Computed values

## C vacancy with added H near the interface of nitrided SiO2 on the polar faces of 4H-SiC, 3.8 Å inside 4H-SiC at interface 1 with nitrided SiO₂ (Si face, (0001))
HISS results
remark: one site in one model; not checked against measurements
hydrogen binding energy (positive when bound, relative to the free atom) for a charge-conserving reaction at q = +2: 1.82 eV
hydrogen binding energy (positive when bound, relative to the free atom) for a charge-conserving reaction at q = +1: 2.60 eV
hydrogen binding energy (positive when bound, relative to the free atom) for a charge-conserving reaction at q = 0: 2.35 eV
binding energy with respect to free atomic hydrogen (positive when bound) for E_F at the valence band edge of 4H-SiC: 2.88 eV
binding energy relative to an isolated H atom with the Fermi level at midgap of 4H-SiC (positive = bound): 2.60 eV

## reaction SiH3CH3* → CH3* + SiH3* on Ni-terminated δ-Ni2Si(100) (axes b < a < c) precovered with 2.9 PF3 per nm², surface cell area 1.05 nm²
optB88-vdW//rev-vdW-DF2 results
remark: not checked against measurements; it may split as it lands; the layer rearranges into a higher form than its reference, and a lower one may exist
ΔE_rxn (species adsorbed separately): 0.11 eV

## bare (111)-oriented silver surface, ordered monolayer of the alcohol C4H10O (R-OH → RO* + ½ H2, R = butyl)
rev-vdW-DF2 results
remark: not checked against measurements; a small difference, which magnifies errors
differential reaction energy per molecule from 3.97 to 4.63 molecules/nm² (negative = favorable): -0.1 eV
differential reaction energy per molecule from 4.63 to 5.56 molecules/nm² (negative = favorable): 0.2 eV

## SiMe3Cl adsorbed on fluorinated bixbyite In2O3(111), with 10.1 F per nm², coverage 0.56 per nm², reacted: split into SiC3H9 (on F) and Cl (on In), 1 Si-Cl bond opened
r2SCAN+rVV10 results
remark: not checked against measurements; one of several forms of this termination; other products may be lower
reactive adsorption energy E_ads vs. gas-phase adsorbate (more negative = stronger binding): -1.86 eV

## fragmentation of an isolated Pt(CO)₃(NH₃) molecule into Pt(CO)₃⁻ and NH₃ upon electron attachment
CCSD(T)//ωB97X-D3(BJ) results
remark: not checked against measurements
thermodynamic threshold energy at 0 K: -1.03 eV

## amorphous In-Ga oxide (In:Ga = 2:1), O atom (neighbours Ga at 1.86 Å (which has 4 O), In at 2.17 Å (5 O), In at 2.22 Å (7 O), In at 2.41 Å (7 O)), defect-free, quenched sample 4, 1 eV broadening, energy scale calibrated to ZnO's measured peak
r2SCAN with a full core hole results
remark: not checked against measurements; a learned potential made the glass
O K-edge XANES peak height (absolute cross section, peak 1 of 2): 1.19 Mb
maximum cross-section σ_max of O K-edge absorption peak 2 of 2: 1.07 Mb

## ZnSnO₃ with an amorphous structure, reaction Sn-O + NH3 → Sn-NH2 + H-O of one molecule with one Sn-O bond, for cleavage of one typical Sn–O bond of length 2.06 Å, Sn center bound to 6 O, departing O bound to 2 Zn and 2 Sn, angles at O of 91°, 98° and 104° to the bond
transition-state theory on r2SCAN+rVV10 results
remark: not checked against measurements; a learned potential made the glass; other bonds change too; may be several orders of magnitude too high; the search is unsure in glasses with a metal; rough, as the saddle's unstable mode wasn't resolved; the attacked bond doesn't fully break; includes a lasting rearrangement of the glass; no tunnelling or back reaction
lg r at 25 °C (reaction frequency r per bond in s⁻¹, gas uptake equilibrated at 1 bar): -31.1

## amorphous indium gallium oxide with an atomic In:Ga ratio of 1:1, In atom (bonded to 6 O; 3.44 Å from the defect) at an O vacancy with one H 3.0 Å away (charge +1; as H on metal; the missing O was bonded to 2 In and 2 Ga; the metals nearest to the vacant site are In at 2.2 Å, Ga at 2.4 Å, Ga at 2.4 Å, In at 2.8 Å and Ga at 3.4 Å)
r²SCAN results
remark: such values missed their lab check, which had only other elements; a learned potential made the glass
¹¹⁵In NMR quadrupolar coupling parameter C_Q: 182 MHz
asymmetry parameter η of the electric field gradient tensor: 0.61

## diamond cubic silicon, C-N pair (Cᵢ–Nᵢ), spin state with total moment 1 μB for defect charge 0 and 0 μB for defect charge -1
DD-r2SCAN results
remark: such barriers missed their lab check, and real ones can be far lower
classical electron capture barrier at charge 0 from the configuration coordinate diagram: 0.13 eV
electron capture barrier from Marcus theory (initial charge state 0): 0.12 eV
E_b (Marcus), hole capture, q = -1: 1.64 eV

## W-for-Cu substitution at the coincidence-site-lattice interface of θ-CuAl₂(001) (Al-terminated) and TaN(0001) (WC-type, Ta-terminated), Γ = 1/1.08 atoms/nm², 3:15 interface supercell, twisted by 15°, TaN lattice strained 0.1% and -3.7%
RPBE results
remark: the same calculation in r2SCAN missed its lab check; an idealized interface, with no sites tried inside the TaN; may depend strongly on the coverage; the conductor would break within itself first; the fracture surfaces are metastable
solute-induced change in the work of separation per solute atom in the Rice-Wang model, solute on the CuAl₂ side after fracture (negative = embrittling): -0.36 eV

## 3C-silicon carbide, Co-for-Si substitution (Co(Si)), spin state with total moment 4 μB for defect charge -1 and 3 μB for defect charge -2
HISS results
remark: the spin is unsure; this method missed its lab check
charge-state transition level (1-/2-) referenced to the VBM: 2.05 eV
charge-state transition level (1-/2-) under the CBM: 0.70 eV

## Al₃O₃N with an amorphous structure, reaction Al-O + HCl → Al-Cl + H-O of one molecule with one Al-O bond, minimum over the sampled bonds of this type
PBE0-D3(BJ) on r2SCAN+rVV10 geometries results
remark: the same calculation in r2SCAN+rVV10 missed its lab check on reaction energies; a learned potential made the glass; the search is unsure in glasses with a metal; the attacked bond doesn't fully break
reaction energy ΔE referenced to the isolated molecule and the bare glass, negative if favorable: -0.11 eV

## H abstraction from the dmbd ligand, Ru(dmbd)(CO)₃* → Ru(CH₃C(CH₂)C(CH₂)CH₂)(CO)₃* + H*, on CO-covered Ru(101̄5) (5.9 nm⁻²), 1.69 nm² cell, dmbd: 2,3-dimethylbutadiene
r2SCAN+rVV10//rev-vdW-DF2 results
remark: the same calculation in rev-vdW-DF2 missed its lab check on clean surfaces' barriers
E_TS − E_IS, with the adsorbed reactant as initial state: 0.35 eV

## exit-channel complex of the protolysis ZrH₂Cl₂(g) + H₂(g) → ZrH₃Cl(g) + HCl(g), singlet spin state
ωB97M-V//ωB97X-D3(BJ) results
remark: not checked against measurements
enthalpy relative to the separated reactants at 298 K: 172.4 kJ/mol

## interstitial O near a-SiO₂ on a-InGaZnO₄, model 2, on the a-SiO₂ side, 0.4 Å from interface 2, bonds: 2 O at charge +2, 1 Si and 2 Zn at charge -2
HISS results
remark: one site in one model; shallow levels aren't counted; includes a wider rearrangement of the stack; the defect moves or rebonds away from this site
equilibrium trap charge state with E_F at E_v of a-InGaZnO₄: 2 e
stable charge state at the CBM of amorphous InGaZnO₄: -2 e

## H interstitial in 3:1:2 (In:Al:Zn) amorphous In-Al-Zn oxide, mean across samples
HSE06 results
remark: a learned potential made the glass; the activation energy is too high, to judge by measurements on In-Ga-Zn oxides
macroscopic migration barrier, highest saddle on the easiest long-range path minus deepest-site energy, q = +1: 1.36 eV

## GaN(0001) with Ga on-top site coverages θ(OH) = 0.75 and θ(H₂O) = 0.25, band of the O-H stretch of weakly hydrogen-bonded OH bonded to Ga (the higher in wavenumber of 2 such; one mode per cell), cell area 1.0 nm²
r2SCAN+rVV10 results
remark: not checked against measurements; the slab has an unscreened polarization field
infrared intensity per cell for polarization perpendicular to the surface: 5.9 km/mol

## the reaction CH3OH* → CH2OH* + H* on Rh(111) precovered with 3.0 PF3 per nm², 1.01 nm² cell
RPBE//rev-vdW-DF2 results
remark: any barrier to entering the layer is left out
apparent activation barrier, referenced to the gas-phase reactant: 0.85 eV

## α-cristobalite SiO₂(101) with 4.9 NH₂ per nm², etch step (*O)3Si(NH2) + HCl(g) → (*O)3SiCl + NH3(g) (HCl replacing NH2), 1.63 nm² surface cell
r2SCAN+rVV10 results
remark: a proton is already shared or passed in the adsorbed state; the surface is metastable, as it has a lower form
ZPE correction to the reactant adsorption energy: 0.13 eV

## bare Co(0001), Si atom (in C5H16NSi2; bonded to N and 2 C, and to Co of the surface) of reacted SiMe3(NHSiMe3) (split into C5H16NSi2 (on Co) and CH3 (on Co)), coverage 0.68 per nm²
RPBE ΔSCF on r2SCAN+rVV10 geometries results
remark: its lab check passed, but had no case like this; other products may be lower
Si 2p3/2 core-level binding energy (CLBE, Fermi-level reference, aligned to one measured peak): 99.91 eV

## ordered Hf₀.₅Zr₀.₅O₂ (space group Pc), Ga-vacancy pair (Ga(Hf)–V(O)), O position, neighbour shell 2 Hf + 1 Zr averaging 2.11 Å, spin moment 0 μB at q = -1, 1 μB at q = -2
HISS results
mass-weighted lattice relaxation ΔQ between the -1 and -2 charge states: 5.09 amu^½ Å
largest atomic displacement between the -1 and -2 charge states: 0.52 Å

## nitrogen on the silicon site near the SiO₂/silicon(001) interface, 1.4 Å into Si from interface 2, 4-fold Si-coordinated site
HSE06 results
remark: one site in one model
net spin moment of the cell at charge +1: 0.00 μ_B
length of the shortest bond formed by the N atom, with Si, charge state +1: 1.813 Å
q_IAO(N), charge state +1: -1.03 e

## the reactant complex of the gas-phase silylation Co(acac)2 + SiHCl3 → Co(SiCl3)(acac) + Hacac, quartet; Hacac: acetylacetone (enol), acac: acetylacetonate
ωB97X-D3(BJ) results
ΔS(298 K, 1 bar) relative to separated reactants: -156.3 J/(mol K)
sum of Hirshfeld charges on the atoms of the first reactant: 0.00 e
α minus β electron population on the first reactant's atoms: 2.99

## rutile GeO2 (space group P42/mnm), Al on Ge's site next to Al on Ge's site, charge 0, spin 1, about Cs symmetry, nucleus: Al with 6 O at 1.82 to 1.98 Å, part of the defect, 1.98 Å from the atom with the most spin
r2SCAN on HSE06 geometries results
remark: the isotropic part lacks core polarization
isotropic ²⁷Al HFCC: -12.6 MHz
²⁷Al anisotropic hyperfine constant b (A∥ = a + 2b): -0.30 MHz

## titanium disilicide (space group Cmcm), Al impurity, chemical potentials bounded by the elemental phases or spontaneous vacancy formation, competing compounds not considered
RPBE on r2SCAN geometries results
remark: the same calculation in r2SCAN missed its lab check
equilibrium activation energy Q for diffusion via Si vacancies in the Ti-rich limit, measured from its lowest-energy site: 0.76 eV
activation energy for Si-vacancy-mediated diffusion at equilibrium under Si-rich conditions, referenced to the most stable site: 1.45 eV

## Al vacancy near the interface of Si₃N₄ on polar Al₀.₂₅Ga₀.₇₅N surfaces, interface 1 (Si₃N₄ against metal-polar (0001) Al₀.₂₅Ga₀.₇₅N), 5.8 Å into Al₀.₂₅Ga₀.₇₅N, bonded to 4 N
HISS results
remark: one site in one model; shallow levels aren't counted; the defect moves or rebonds away from this site; a broken-symmetry spin state
equilibrium trap charge state with the Fermi level at E_v of Al₀.₂₅Ga₀.₇₅N: 4 e
q(E_F = E_CBM), Al₀.₂₅Ga₀.₇₅N: -3 e

## the reaction CCHCCH(O)CH2CH2CC* → CCCH2CH2CH(C)O* + CHC* on Ir(100)
optB88-vdW//rev-vdW-DF2 results
remark: the same calculation in rev-vdW-DF2 missed its lab check
E_TS − E_IS, with the adsorbed reactant as initial state: 1.45 eV

## [GeF₂(OH)]⁻ anion in water, trigonal pyramidal, S = 0
B3LYP-D4/C-PCM with no outer waters results
shortest bonded Ge–F distance: 1.881 Å
d_max(Ge–F): 1.889 Å
length of the Ge–O(H) bond: 1.888 Å

## distorted form of the adsorbate-free c-TaN(100) surface, surface Ta atom (bonded to 5 N, and to N of the adsorbate; 0.6 Å below the adsorbate-free surface's top heavy atom; one of 2 alike) beside intact adsorbed SiH2(NEt2)2, θ = 0.65 nm⁻²
r2SCAN ΔSCF on r2SCAN+rVV10 geometries results
remark: its lab check passed, but had no case like this; the thin slab distorts; the surface is metastable, as it has a lower form; the slab is probably too thin, so it may be 0.4 eV off; its calibration, in a metal, may not carry over
Ta 4f7/2 core-level binding energy (CLBE, Fermi-level reference, aligned to one measured peak): 23.83 eV

## (0001)-oriented wurtzite-phase ZnO, surface-hydroxylated to 5.6 bridging OH groups/nm², Zn atom (in CH3Zn; bonded to C, and to 2 O of the surface) of the adsorbed product of the step O-H* + ZnMe2 → O-ZnMe* + CH4, θ = 0.92 nm⁻²
HSE06 ΔSCF on r2SCAN+rVV10 geometries results
remark: its lab check passed, but had no case like this; the slab has an unscreened polarization field; the slab's own field lowers the top's lines by roughly 0.2 eV against the substrate's; the product may have lower forms
XPS chemical shift of Zn 2p3/2 from the substrate component: 0.86 eV

## cubic Y2O3 (space group Ia-3), Ca on Y's site next to a vacancy of O, charge -1, on the Y site with 6 O at 2.28 Å
r²SCAN results
remark: such values missed their lab check
initial-state O 1s core-level binding energy shift relative to the pristine crystal for an atom 3.8 Å from the defect center: -0.18 eV

## beta-gallium oxide, Li-H pair (Li(Ga)–Hᵢ), charge 0, spin 1/2, on the Ga site with 4 O at a mean 1.84 Å, about C1 symmetry, nucleus: Ga with 4 O at 1.82 to 1.86 Å, 3.3 Å from the atom with the most spin
DD-PBE0 on HSE06 geometries results
remark: the isotropic part lacks core polarization
⁶⁹Ga isotropic hyperfine coupling: -15.5 MHz
b(⁶⁹Ga) (axial hf term, A∥ = a + 2b): 0.47 MHz